Calculated properties

We ran LDA on ordered Sn₀.₅Ge₀.₂₅Si₀.₂₅ (space group P3m1, No. 156) (+0.75% biaxial strain in the (0001) plane) and found that its total energy per atom referenced to zero strain is 1.361 meV per atom and its mean in-plane stress σ∥ (positive = tensile) is 1.093 GPa.